Simulation summary

formula  case  theory  remark  result
dissociation of adsorbed CCCC into 2 adsorbed C2 on the Si-terminated NiSi2(111) surface  -  optB88-vdW//rev-vdW-DF2  not checked against measurements; the surface itself rearranges  energy of reaction with all species adsorbed separately 0.28 eV
otherwise H-terminated Si(001)-(2×1) with nonrebonded SB steps  reaction GeCl2(g) → GeCl2* (addition to dangling bonds; the Ge atom bridges the two sites) at two neighbouring atoms of a step's edge (bare Si and bare Si), 4.73 nm² surface cell  RPBE//r2SCAN+rVV10  not checked against measurements  reaction energy relative to the separated reactants -0.82 eV
the reaction TiH(NH)* → TiH* + NH* on N/Ti-terminated TiN(100)  -  RPBE//rev-vdW-DF2  this method puts whole depositions too far uphill  energy of reaction with all species adsorbed separately 2.16 eV
conversion of adsorbed CHCHCHCCHO and adsorbed oxygen into adsorbed CCHCHCCHO and adsorbed OH on Ir(111)  -  RPBE//rev-vdW-DF2  not checked against measurements  energy of reaction with all species adsorbed separately 0.27 eV
formation of cyclo[CH2CH2CH2CHCHCH]* and H* from cyclo[CH2CH2CH2CH2CHCH]* on the Ru(10-15) facet  -  rev-vdW-DF2  not checked against measurements  energy of reaction with all species adsorbed separately -0.64 eV
bare α-Al2O3(0001)  etch step HCl(g) → Cl (on 1 Al) + H (on 1 O) (HCl splitting its H-Cl bond, starting over Al and O), 1.37 nm² cell  ωB97M-V//r2SCAN+rVV10  not checked against measurements  reaction energy from the separated reactants to the product -2.19 eV
a-TiO2 (4.1 OH/nm²)  reaction Ru(tmm)(CO)3 → Ru(tmm)(CO)2* + CO (Ru(tmm)(CO)3 = tricarbonyl(trimethylenemethane)ruthenium) at a full inhibitor layer of 3-hexyne (bound by hexyne + H* → C6H11*; 2.7 per nm²), 1.46 nm² supercell  rev-vdW-DF2//r2SCAN+rVV10  not checked against measurements; one patch of a glass that a learned potential made  ΔE_rxn (separated reactants → adsorbed products) 1.95 eV; ΔE_rxn (separated reactants → separated products) 2.16 eV
conversion of adsorbed CHC(O)CHO and adsorbed oxygen into adsorbed CHC(O)CO and adsorbed OH on Cu(111)  -  optB88-vdW//rev-vdW-DF2  not checked against measurements  energy of reaction with all species adsorbed separately 0.07 eV